Computed values

Formula; Symmetry; Case; Method; Remark; me* [m0]
Rb2LiLuCl6; R-3m; -; DFT (LDA); -; 0.84
S; P3_221; -; PBE+D3(BJ); -; 1.29
Ga8TeSe7; P3m1; -; r2SCAN+rVV10; -; 0.13
Hf3ZrO8; Amm2; +1.6% uniaxial strain parallel to [100]; r2SCAN+rVV10; -; 0.89
AlIn3P4; Cm; -; DFT (LDA); -; 0.11
ScIn3O6; R3; constrained to the In3GaO6 lattice; DFT (LDA); -; 0.28
Mg2Zn3S4Se; R3m; +3% isotropic strain within the (0001) plane; DFT-PBEsol; -; 0.17
Zn4S2SeTe; Pmm2; -2% biaxial strain in the (010) plane; TPSS; -; 0.14
GaAl2BN4; Pm; -; DFT (LDA); -; 0.38
ScVCl8; P2; -; PBE+D3(BJ); -; 2.72
ScBi2FeO6; R3; +2% equibiaxial strain in (0001), other strain components zero; PBE+U; doubtful; 4.00
HfTi3O8; Immm; +0.75% biaxial strain in the (001) plane; AM05; doubtful; 0.99
BiSb3S6; Cm; -; PBE+D3(BJ); -; 0.21
Sr3ZrTi2O9; P-3m1; -; mBJ; -; 0.79
SnSi4C5; Cm; -; GLLB-SC; -; 0.31
Li4PtPdF12; R-3m; -; DFT-PBE; -; 2.60
TaNbO5; C2/m; -1.2% uniaxial strain parallel to [010]; DFT (r2SCAN); -; 0.73
Sr3SnTi2O9; P4/mmm; -; optB88-vdW; -; 0.66
CdZn4Te5; I-4m2; -; DFT (LDA); -; 0.08
CdSnO2; P4/nmm; under an applied pressure of 0.5 GPa; optB88-vdW; -; 0.59
Ag5Ti2F13; C2/m; +0.5% biaxial strain in the (001) plane; RPBE; doubtful; 3.02
Sn4SiGe3N8; P1; -; mBJ; -; 0.52
Mg3CdZn4O8; Pm; -; DFT-PBE; -; 0.22
Ge3Si11; Imm2; +1.5% uniaxial strain along [100]; GFN1-xTB (tight binding); -; 0.38